Computed values

Within MACE-MPA-0 (machine-learned potential), hexagonal Y-Au compound YAu2 (space group #191) (at 3 GPa) is found to have a K_0 of 109 GPa.
Within PET-OMAD-S (machine-learned potential), rhombohedral indium gallium nitride In3Ga4N7 (space group #160) is found to have a K_0 of 152 GPa.